First-principles data

DFT (LDA) predicts that hexagonal ScHfZr6 (No. 187) has a density of states within about 0.4 eV of the Fermi level of 1.048 states/eV per atom.
DFT-r2SCAN gives a neutral cobalt-site vacancy in hexagonal Ti5Co (No. 194) (36-atom cell) (remark: doubtful: the average over energy may be far from the value at the Fermi level itself, and can even change the other way) a density of states within about 0.4 eV of the Fermi level of 1.174 states/eV per atom.
DFT (LDA) predicts that Sc5As4Se (I4/m) has a density of states within about 0.4 eV of the Fermi level of 0.277 states/eV per atom.
DFT-HSE06 gives a neutral H interstitial in Zr5SnSb2 (C2/c) (32-atom cell) a density of states within about 0.4 eV of the Fermi level of 0.578 states/eV per atom.